{"compound": "In4P2AsSb", "space_group": "P-4m2", "method": "MACE-MPA-0 (machine-learned potential)", "volume [Å³ per atom]": 29.6}
{"compound": "HfZrGe2O8", "space_group": "P2", "method": "MS2", "calculated band gap [eV]": 3.66}